DFT results

When a neutral K vacancy (site 1 of 2) in K2YSbS4 (P2/m) (32-atom cell, from the pure elements) is calculated with DFT-r2SCAN, the E_f is 2.85 eV.
We ran r2SCAN+rVV10 on a neutral Sb vacancy (next to 2 Se and 4 Te) in a sheet of Sb4SeTe5 (20-atom cell, from the pure elements) (remark: doubtful: it includes the strain energy of another functional's geometry) and found that its E_f is 1.75 eV.
We ran DFT-r2SCAN on a neutral interstitial C atom (C_i) in Sc2Hf2N3 (#2) (28-site supercell, all Δμ = 0 relative to the elemental phases) and found that its E_f is -2.24 eV.
We ran SOGGA on neutral antisite Rh on the Mn sublattice (Rh_Mn) in NbMnRh6 (#123) (32-site supercell, all Δμ = 0 relative to the elemental phases) (remark: doubtful: it includes the strain energy of another functional's geometry) and found that its E_f is 0.61 eV.
When a neutral Nb vacancy defect (Vac_Nb) (site 4 of 4) in Nb2WAlC2 (#156) (48-site supercell, all Δμ = 0 relative to the elemental phases) is calculated with PET-OMat-S (machine-learned potential), the E_f is 4.03 eV.
We ran r2SCAN-L on a neutral As vacancy (site 4 of 4) in Ga8PAs4Sb3 (Cm) (32-atom cell, from the pure elements) (remark: doubtful: it includes the strain energy of another functional's geometry) and found that its E_f is 2.90 eV.
We ran optB88-vdW on neutral antisite Ir on the vanadium sublattice (Ir_V) in TaVMn2Ir2Al2 (#115) (32-site supercell, all Δμ = 0 relative to the elemental phases) (remark: doubtful: it includes the strain energy of another functional's geometry) and found that its E_f is 1.69 eV.
We ran PET-MAD-S 1.6 (machine-learned potential) on a neutral Ru vacancy defect (Vac_Ru) in ordered RuCl2.5I0.5 (#38) (32-site supercell, all Δμ = 0 relative to the elemental phases) (remark: doubtful: it includes the strain energy of another functional's geometry) and found that its E_f is 2.40 eV.
We ran OFR2 on a neutral interstitial Au atom (Au_i) in trigonal BaSi2 (Ba-rich case, periodic cell with 27 atoms) (remark: doubtful: it includes the strain energy of another functional's geometry) and found that its E_f is 1.25 eV.
We ran DFT-PBEsol on a neutral Te vacancy defect (Vac_Te) (site 3 of 5) in Cd2Hg4STe5 (#156) (36-site supercell, all Δμ = 0 relative to the elemental phases) and found that its E_f is 2.43 eV.
We ran DFT-PBEsol on a neutral Cu vacancy defect (Vac_Cu) (next to 4 Cu, 1 Ge and 7 Zn) in Cu6Zn5Ge (#10) (24-site supercell, all Δμ = 0 relative to the elemental phases) and found that its E_f is 0.55 eV.
We ran r2SCAN+D3(BJ) on a neutral Ge vacancy defect (Vac_Ge) (site 3 of 9) in ordered Sn0.25Ge0.5625Si0.1875 (#1) (32-site supercell, all Δμ = 0 relative to the elemental phases) (remark: doubtful: it includes the strain energy of another functional's geometry) and found that its E_f is 1.76 eV.
We ran SevenNet-0 (machine-learned potential) on a neutral Cu vacancy defect (Vac_Cu) (14-fold site) in Mg5RhCu4 (#123) (40-site supercell, all Δμ = 0 relative to the elemental phases) and found that its E_f is 0.38 eV.
We ran DFT (LDA) on a neutral S vacancy defect (Vac_S) in AgS2 (#205) (S-rich case, periodic cell with 24 atoms) and found that its E_f is 1.56 eV.
We ran DFT-HSE06 on a neutral In vacancy defect (Vac_In) (site 2 of 2) in In2Al2BAs5 (#160) (40-site supercell, all Δμ = 0 relative to the elemental phases) (remark: doubtful) and found that its E_f is 3.04 eV.
We ran r2SCAN+rVV10 on a neutral Sc vacancy (next to 2 Co and 6 Ru) in Sc6Ru5Co (Immm) (24-atom cell, from the pure elements) and found that its E_f is 5.15 eV.
When a neutral Ga-on-Y antisite in Y2PdGa7 (P-4m2) (30-atom cell, from the pure elements) is calculated with optB88-vdW (remark: doubtful: it includes the strain energy of another functional's geometry), the E_f is 2.42 eV.
We ran DFT (LDA) on a neutral Ag vacancy defect (Vac_Ag) (6-fold site) in Ca3Ag4Al7 (#2) (28-site supercell, all Δμ = 0 relative to the elemental phases) (remark: doubtful: it includes the strain energy of another functional's geometry) and found that its E_f is 1.41 eV.
When a neutral La vacancy in BaMg3La2 (P4/mmm) (24-atom cell, from the pure elements) is calculated with DFT (LDA) (remark: doubtful: it includes the strain energy of another functional's geometry), the E_f is 1.81 eV.
We ran SCAN+rVV10 on a neutral interstitial Cu atom (Cu_i) in In2Al4P5Sb (#156) (36-site supercell, all Δμ = 0 relative to the elemental phases) (remark: doubtful: it includes the strain energy of another functional's geometry) and found that its E_f is 1.55 eV.
We ran DFT-HSE06 on neutral antisite As on the Pt sublattice (As_Pt) (4-fold site) in BaPt2As2 (#139) (30-site supercell, all Δμ = 0 relative to the elemental phases) (remark: doubtful: it includes the strain energy of another functional's geometry) and found that its E_f is 0.81 eV.
We ran DFT-PBEsol on a neutral Cl vacancy defect (Vac_Cl) (6-fold site) in RbCuCl3 (#139) (40-site supercell, all Δμ = 0 relative to the elemental phases) and found that its E_f is 1.01 eV.
When a neutral Ca vacancy defect (Vac_Ca) in SrCa2Pd2 (#127) (30-site supercell, all Δμ = 0 relative to the elemental phases) is calculated with SevenNet-l3i5 (machine-learned potential), the E_f is 1.66 eV.
When a neutral Te-on-Hg antisite (site 3 of 3) in MgCd3Hg3Te7 (Cm) (42-atom cell, from the pure elements) is calculated with DFT-r2SCAN (remark: doubtful: it includes the strain energy of another functional's geometry), the E_f is 1.69 eV.
We ran DFT-PBEsol on a neutral Al vacancy defect (Vac_Al) (5-fold site) in La2Zn5Al3 (#115) (30-site supercell, all Δμ = 0 relative to the elemental phases) and found that its E_f is 1.34 eV.
We ran DFT-r2SCAN on the neutral Sn self-interstitial (Sn_i) in Zr6PdSn2 (#157) (27-site supercell, all Δμ = 0 relative to the elemental phases) and found that its E_f is 1.39 eV.
We ran r2SCAN+SOC on neutral antisite In on the Ag sublattice (In_Ag) in YScAgIn (#216) (32-site supercell, all Δμ = 0 relative to the elemental phases) and found that its E_f is -0.33 eV.
When a neutral In vacancy defect (Vac_In) (site 5 of 6) in ordered In0.75Ga0.25Se0.5S0.5 (#156) (48-site supercell, all Δμ = 0 relative to the elemental phases) is calculated with HSE06+D3(BJ) (remark: doubtful: it includes the strain energy of another functional's geometry), the E_f is 3.94 eV.
We ran MACE-MPA-0 (machine-learned potential) on a neutral Ca vacancy in Li2BaCaP2 (P-3m1) (54-atom cell, from the pure elements) and found that its E_f is 1.49 eV.
When a neutral Ga vacancy (next to 3 As and 1 Sb) in Ga4PAs2Sb (Pm) (32-atom cell, from the pure elements) is calculated with DFT-r2SCAN (remark: doubtful), the E_f is 2.57 eV.
When neutral antisite I on the Pb sublattice (I_Pb) in La2PbI2 (#166) (35-site supercell, all Δμ = 0 relative to the elemental phases) is calculated with DFT (LDA) (remark: doubtful: it includes the strain energy of another functional's geometry), the E_f is -1.63 eV.
We ran DFT-PBEsol on a neutral Hf-on-Ti antisite in Cr2TiHf2N5 (R-3m) (40-atom cell, from the pure elements) and found that its E_f is 0.20 eV.